DFT results

With PBEsol, we obtain for LaRhH6 [R-3m] (remark: without LO-TO splitting) an ω_max(Γ) of 1947 1/cm.
Calculations on C22H18O2 [P-1] (at 2 GPa) with rVV10 (remark: doubtful) yield a hole effective mass (harmonic mean over directions) of 3.535 m_e.
Calculations on In5AlP5Sb [Pmm2] (-2% uniaxial strain along [100]) with r2SCAN yield a CBM effective mass of 0.09 m_e.
Calculations on FeCo2PtN [P4/mmm] (under biaxial strain of +2% in the (001) plane, other dimensions fixed) with LDA yield a D(E) averaged from about 0.2 eV below to about 0.2 eV above EF of 0.995 states/eV per atom, a spin polarization around the Fermi energy of -53.93 %, a largest local spin magnetic moment μ_spin of 2.393 μ_B, an E_strained − E_unstrained of 16.15 meV atom⁻¹ and an average in-plane stress (σxx + σyy)/2 (tensile > 0) of 12.02 GPa.
Calculations on CdHg3S3Te [R3m] with Stillinger-Weber (force field) yield a C44 of 21.34 GPa, a VRH Poisson's ratio of 0.324, a longitudinal wave speed cL in a polycrystal of 3.551 km/s, a speed of sound (shear waves, polycrystal) of 1.814 km/s and a θD from the mean sound velocity of 201.6 K.
Calculations on Ba3Bi2As4 [C2/c] with r2SCAN (remark: doubtful: it includes the strain energy of another functional's geometry) yield a formation energy per atom of -0.82 eV atom⁻¹.
Calculations on Ag3PS4 [I-42m] with PBEsol yield a CBM effective mass of 0.20 m_e.
With PBEsol, we obtain for Ta2Nb3Pt [Cmmm] a θD from the mean sound velocity of 303.1 K.
With r2SCAN, we obtain for Ti5Si [P-62m] (at 5 GPa) an atomic volume of 15.6 Å³/atom.
With r2SCAN, we obtain for YNi3B2 [P6/mmm] (keeping the YRh3B2 lattice) an avg. NN distance rNN of 2.356 Å and an average distance from the Ni site to its 4 nearest neighbors of 2.205 Å.
Calculations on Y2Zn2In [P4/mbm] with r2SCAN yield a formation energy per atom of -0.53 eV atom⁻¹.
Calculations on Ba4MgO5 [I4/m] with r2SCAN yield an atomic volume of 18.8 Å³/atom.
With HSEsol, we obtain for HgSnAs2 [Cm] a computed energy band gap of 0.00 eV.
With r2SCAN, we obtain for AlCo3Ag [R3m] an atomic volume of 12.8 Å³/atom.
Calculations on Co2CrGaO6 [R3] (-0.8% biaxial strain in the (0001) plane) with WC yield a largest local spin magnetic moment μ_spin of 2.439 μ_B.
With r2SCAN, we obtain for MgCd4Zn2Te7 [Imm2] a computed lowest direct bandgap of 1.435 eV.